Calculated properties

Compound	Space group	Theory	Result
NaBrF2	P6_3/mmc, hexagonal	BLYP	hole effective mass (harmonic mean over directions) 1.551 m_e
Au2Ni4In2BC	I4/mmm	SOGGA11	density of states N(E) averaged over approximately EF ± 0.2 eV 0.466 states/eV per atom